First-principles data

Formula & Symmetry & System & Method & Remark & Result \\
\hline
MoCo$_3$GeSi$_3$ & R3 & at 2 GPa & LAK & doubtful: the average over energy may be far from the value at the Fermi level itself, and can even change the other way & near-Fermi-level density of states (DOS, window half-width ≈ 0.2 eV) 0.682 states/eV per atom \\
Li$_2$SnF$_6$ (lithium tin fluoride) & P-31m & - & DFT (PBE) & - & CBM effective mass 0.82 m₀ \\